At the DFT (r2SCAN) level, TiTaWMo (space group Cmm2) shows a volume of 16.3 Å³/atom.